Crystal & Space group & Case & Functional & Result & lab value \\
\hline
rhombohedral InN$_7$Sc$_4$Y$_2$ & #166 & under 4.5 GPa & r²SCAN & unit-cell parameter a 3.268 angstrom; length of lattice vector c 55.69 angstrom; mass per unit volume 5.518 g cm⁻³; mean nearest-neighbor separation 2.293 angstrom & - \\
tetragonal CuMoPd$_2$ & #139 & - & r²SCAN & unit-cell parameter a 3.796 angstrom; length of lattice vector c 7.840 angstrom; mass per unit volume 10.94 g cm⁻³; mean nearest-neighbor separation 2.684 angstrom & - \\
tetragonal In$_2$Ni$_3$PdZr$_2$ & #115 & - & r²SCAN & unit-cell parameter a 4.488 angstrom; length of lattice vector c 6.376 angstrom; mass per unit volume 8.982 g cm⁻³; mean nearest-neighbor separation 2.734 angstrom & - \\
rhombohedral C$_6$Ge$_3$Si & #160 & - & r2SCAN+rVV10 & unit-cell parameter a 2.857 angstrom; length of lattice vector c 45.87 angstrom; mass per unit volume 4.886 g cm⁻³; mean nearest-neighbor separation 1.759 angstrom & - \\
tetragonal Al$_8$Fe$_4$Hf & #139 & under 5 GPa & r²SCAN & unit-cell parameter a 8.469 angstrom; length of lattice vector c 4.888 angstrom; mass per unit volume 5.852 g cm⁻³; mean nearest-neighbor separation 2.518 angstrom & - \\
triclinic C$_{10}$H$_6$S$_2$ & #2 & under 0.5 GPa & HSE06+D3 & unit-cell parameter a 5.701 angstrom; b-axis lattice constant 7.608 angstrom; length of lattice vector c 9.495 angstrom; mass per unit volume 1.579 g cm⁻³; mean nearest-neighbor separation 1.220 angstrom & - \\
Ti3NbAl8 & Cm & +2% uniaxial strain along [010] & r²SCAN & unit-cell parameter a 7.775 angstrom; b-axis lattice constant 8.128 angstrom; length of lattice vector c 6.353 angstrom; mass per unit volume 3.931 g cm⁻³; mean nearest-neighbor separation 2.712 angstrom; minimum distance from Ti to its nearest neighbors 2.697 angstrom & - \\
monoclinic Mo$_3$N$_4$Ti & #10 & - & r²SCAN & unit-cell parameter a 4.933 angstrom; b-axis lattice constant 2.858 angstrom; length of lattice vector c 5.621 angstrom; mass per unit volume 8.207 g cm⁻³; mean nearest-neighbor separation 2.150 angstrom; lattice parameter β (conventional cell) 90.17 degrees & - \\
ilmenite-type ZnTiO3 & R-3 & -0.5% uniaxial strain along [0001] & HSE & unit-cell parameter a 5.078 angstrom; length of lattice vector c 13.86 angstrom; mass per unit volume 5.189 g cm⁻³; mean nearest-neighbor separation 1.900 angstrom; minimum distance from O to its nearest neighbors 1.867 angstrom; longest center-to-vertex distance in the O coordination polyhedron 2.241 angstrom & unstrained ZnTiO3 (R-3): density 5.12 g/cm³ (298 K); unstrained ZnTiO3 (ilmenite, R-3): a = 5.08, c = 13.933 Å \\
tetragonal CoCuO$_4$ & #109 & under 16 GPa & GGA-PBEsol & unit-cell parameter a 5.912 angstrom; length of lattice vector c 5.768 angstrom; mass per unit volume 6.144 g cm⁻³; mean nearest-neighbor separation 1.798 angstrom; minimum distance from Cu to its nearest neighbors 1.815 angstrom; longest center-to-vertex distance in the Cu coordination polyhedron 1.905 angstrom & - \\
K2NiF4-type Ca2GeO4 & I4/mmm & - & HSE & unit-cell parameter a 3.733 angstrom; length of lattice vector c 11.72 angstrom; mass per unit volume 4.407 g cm⁻³; mean nearest-neighbor separation 1.987 angstrom; minimum distance from Ca to its nearest neighbors 2.267 angstrom; longest center-to-vertex distance in the Ca coordination polyhedron 2.646 angstrom & a = 3.7, c = 11.88 Å (K2NiF4 type, 298 K, X-ray powder diffraction), density 4.42 g/cm³ (K2NiF4 type, 298 K, X-ray density, X-ray powder diffraction) \\
rhombohedral GaSe$_2$Ta$_2$ & #166 & under biaxial strain of -0.75% in the (0001) plane & r2SCAN+D3(BJ) & unit-cell parameter a 3.237 angstrom; length of lattice vector c 31.89 angstrom; mass per unit volume 10.15 g cm⁻³; mean nearest-neighbor separation 2.584 angstrom; minimum distance from Se to its nearest neighbors 2.536 angstrom; longest center-to-vertex distance in the Se coordination polyhedron 2.536 angstrom & - \\
ZnSe & R-3m & - & r2SCAN+D3(BJ) & unit-cell parameter a 4.015 angstrom; length of lattice vector c 21.31 angstrom; mass per unit volume 4.834 g cm⁻³; mean nearest-neighbor separation 2.434 angstrom; d$_{min}$(Zn–any atom) 2.434 angstrom & ZnSe (cubic, F-43m): density 5.26 g/cm³ \\
triclinic Li$_4$MnO$_{12}$P$_3$V & #1 & - & r²SCAN & unit-cell parameter a 8.357 angstrom; b-axis lattice constant 8.370 angstrom; length of lattice vector c 9.084 angstrom; mass per unit volume 2.970 g cm⁻³; mean nearest-neighbor separation 1.657 angstrom & - \\
cubic AlRh$_7$ & #225 & - & GGA-PBEsol & unit-cell parameter a 7.552 angstrom; mass per unit volume 11.53 g cm⁻³; mean nearest-neighbor separation 2.670 angstrom & - \\
tetragonal BaBi$_2$Zn$_2$ & #139 & uniaxial strain ε = +1% along [110] & r²SCAN & unit-cell parameter a 5.075 angstrom; length of lattice vector c 11.02 angstrom; mass per unit volume 8.031 g cm⁻³; mean nearest-neighbor separation 2.910 angstrom; minimum distance from Bi to its nearest neighbors 2.966 angstrom; longest center-to-vertex distance in the Bi coordination polyhedron 2.966 angstrom & - \\
PbMgSn3Se2Te3 & Amm2 & -1% biaxial strain in the (001) plane & r²SCAN & unit-cell parameter a 6.146 angstrom; b-axis lattice constant 6.148 angstrom; length of lattice vector c 31.16 angstrom; mass per unit volume 6.365 g cm⁻³; mean nearest-neighbor separation 2.942 angstrom; minimum distance from Sn to its nearest neighbors 2.834 angstrom & - \\
monoclinic SSb$_2$Te$_2$ & #10 & - & HSE06+D3 & unit-cell parameter a 7.108 angstrom; b-axis lattice constant 4.126 angstrom; length of lattice vector c 10.38 angstrom; mass per unit volume 5.900 g cm⁻³; mean nearest-neighbor separation 2.795 angstrom; lattice parameter β (conventional cell) 101.0 degrees & - \\
YC & Cmcm & - & r²SCAN & unit-cell parameter a 3.394 angstrom; b-axis lattice constant 12.96 angstrom; length of lattice vector c 2.938 angstrom; mass per unit volume 5.186 g cm⁻³; mean nearest-neighbor separation 2.092 angstrom; d$_{min}$(Y–any atom) 2.512 angstrom & - \\
monoclinic CdPb$_3$SeTe$_3$ & #8 & under 2 GPa & HSE & unit-cell parameter a 14.57 angstrom; b-axis lattice constant 4.398 angstrom; length of lattice vector c 7.677 angstrom; mass per unit volume 8.183 g cm⁻³; mean nearest-neighbor separation 3.018 angstrom; minimum distance from Cd to its nearest neighbors 2.885 angstrom & - \\
triclinic BiCo$_2$Cu$_2$In$_2$Sb & #1 & - & r²SCAN & unit-cell parameter a 3.953 angstrom; b-axis lattice constant 5.245 angstrom; length of lattice vector c 6.631 angstrom; mass per unit volume 9.727 g cm⁻³; mean nearest-neighbor separation 2.591 angstrom & - \\
orthorhombic GaLaPtSi & #63 & - & GGA-PBEsol & unit-cell parameter a 4.327 angstrom; b-axis lattice constant 17.21 angstrom; length of lattice vector c 4.312 angstrom; mass per unit volume 8.932 g cm⁻³; mean nearest-neighbor separation 2.649 angstrom & - \\
orthorhombic RuSiTi & #62 & under biaxial strain of -1.5% in the (001) plane & r²SCAN & unit-cell parameter a 6.030 angstrom; b-axis lattice constant 3.918 angstrom; length of lattice vector c 7.248 angstrom; mass per unit volume 6.867 g cm⁻³; mean nearest-neighbor separation 2.480 angstrom; minimum distance from Ru to its nearest neighbors 2.378 angstrom & - \\
trigonal Ga$_3$Ge$_2$O$_{14}$Sr$_3$Ta & #150 & under biaxial strain of +2% in the (0001) plane & HSE & unit-cell parameter a 8.586 angstrom; length of lattice vector c 5.044 angstrom; mass per unit volume 5.272 g cm⁻³; mean nearest-neighbor separation 1.895 angstrom; minimum distance from Ge to its nearest neighbors 1.711 angstrom; longest center-to-vertex distance in the Ge coordination polyhedron 1.771 angstrom & - \\